crystal, system, theory, remark, result
gaseous Mo(NtBu)Br2, name: dibromo(tert-butylimido)molybdenum, B2GP-PLYP-D3(BJ)//ωB97X-D3(BJ), not checked against measurements; a ground state's spin is unsure; spin-contaminated, anion vertical detachment energy 2.29 eV
gaseous ClCN, name: cyanogen chloride, ωB97M-V//ωB97X-D3(BJ), "not checked against measurements; unsure, as CCSD(T) disagrees", anion vertical detachment energy 3.98 eV
gaseous Fe(C6H6), name: (benzene)iron, ωB97M-V//ωB97X-D3(BJ), not checked against measurements; a ground state's spin is unsure; spin-contaminated, anion vertical detachment energy 0.24 eV
gaseous FeS2, name: iron disulfide, PBE0-D3(BJ)//ωB97X-D3(BJ), not checked against measurements, anion vertical detachment energy 3.56 eV
gaseous CoCl3, name: cobalt trichloride, PBE0-D3(BJ)//ωB97X-D3(BJ), "not checked against measurements; not a one-electron transition, so may not be a spectrum's first strong band", anion vertical detachment energy 4.70 eV
gaseous RhCl(PF3), name: chloro(trifluorophosphine)rhodium, r2SCAN-D4//ωB97X-D3(BJ), not checked against measurements, anion vertical detachment energy 3.27 eV
gaseous Hf(SH), name: (sulfanyl)hafnium, CCSD(T)//ωB97X-D3(BJ), not checked against measurements, vertical detachment energy of the isomerized anion 2.08 eV
gaseous SiF4(PMe3), name: tetrafluoro(trimethylphosphine)silicon, ωB97M-V//ωB97X-D3(BJ), not checked against measurements; the ion is at best metastable, VDE (anion optimizes to a loose complex of fragments) 2.48 eV
gaseous CF3COF, name: trifluoroacetyl fluoride, r2SCAN-D4//ωB97X-D3(BJ), not checked against measurements, anion vertical detachment energy 1.90 eV
gaseous MoOCl(NMe2), name: chloro(dimethylamido)oxomolybdenum, PBE0-D3(BJ)//ωB97X-D3(BJ), not checked against measurements, anion vertical detachment energy 1.37 eV
gaseous InH3(NHMe2), name: (dimethylamine)trihydridoindium, B2GP-PLYP-D3(BJ)//ωB97X-D3(BJ), not checked against measurements; the ion is at best metastable, VDE (anion optimizes to a loose complex of fragments) 1.39 eV
gaseous CoH2Cl, name: chlorodihydridocobalt, PBE0-D3(BJ)//ωB97X-D3(BJ), not checked against measurements, anion vertical detachment energy 3.35 eV
gaseous SiF2(NH3), name: amminedifluorosilicon, ωB97M-V//ωB97X-D3(BJ), not checked against measurements; the ion is at best metastable, VDE (anion optimizes to a loose complex of fragments) 0.64 eV
gaseous MnMe, name: methylmanganese, B2GP-PLYP-D3(BJ)//ωB97X-D3(BJ), not checked against measurements, anion vertical detachment energy 0.78 eV
gaseous FeCpEt(CO), name: carbonyl(cyclopentadienyl)(ethyl)iron, B2GP-PLYP-D3(BJ)//ωB97X-D3(BJ), not checked against measurements; spin-contaminated, vertical detachment energy of the isomerized anion 0.52 eV
gaseous IrMeF3, name: trifluoro(methyl)iridium, CCSD(T)//ωB97X-D3(BJ), not checked against measurements, anion vertical detachment energy 4.23 eV
gaseous ZnEtI, name: ethyliodozinc, r2SCAN-D4//ωB97X-D3(BJ), "not checked against measurements; probably a little low, as the bonds to iodine come out too short", anion vertical detachment energy 1.48 eV
gaseous RhCp(CNMe), name: (cyclopentadienyl)(methyl isocyanide)rhodium, ωB97M-V//ωB97X-D3(BJ), not checked against measurements; spin-contaminated, anion vertical detachment energy 1.60 eV
gaseous GeMe3I, name: iodotrimethylgermane, r2SCAN-D4//ωB97X-D3(BJ), "not checked against measurements; probably a little low, as the bonds to iodine come out too short", VDE (anion optimizes to a loose complex of fragments) 2.89 eV
gaseous IrCp(CO)(PMe3), name: carbonyl(cyclopentadienyl)(trimethylphosphine)iridium, B2GP-PLYP-D3(BJ)//ωB97X-D3(BJ), not checked against measurements; the ion is at best metastable, anion vertical detachment energy 0.78 eV
gaseous InMe3(NH3), name: amminetrimethylindium, PBE0-D3(BJ)//ωB97X-D3(BJ), not checked against measurements; the ion is at best metastable, VDE (anion optimizes to a loose complex of fragments) 1.15 eV
gaseous OsF3, name: osmium trifluoride, PBE0-D3(BJ)//ωB97X-D3(BJ), "not checked against measurements; includes a large, rough spin-orbit shift; not a one-electron transition, so may not be a spectrum's first strong band", anion vertical detachment energy 2.95 eV
gaseous MnH, name: manganese monohydride, ωB97M-V//ωB97X-D3(BJ), not checked against measurements, anion vertical detachment energy 0.93 eV
gaseous BH3(PH3), name: trihydrido(phosphine)boron, CCSD(T)//ωB97X-D3(BJ), not checked against measurements; the ion is at best metastable, VDE (anion optimizes to a loose complex of fragments) 2.49 eV